r2SCAN, against HSE06's band edges run on Al₄GeO₈ in C2/m, Fe in an interstitial position finished: defect donor level below the conduction band edge = 1.45 eV, acceptor level position above Ev = 4.49 eV, deepest defect level measured from the nearest band edge = 2.06 eV
r2SCAN run on Ge₄Pt₄Rb in I4/m finished: ρ_calc = 10.61 g/cm³, decomposition energy (negative if stable) = -2 meV atom⁻¹, atomisation energy per atom = 4.83 eV per atom, DOS at EF = 0.14 per eV per atom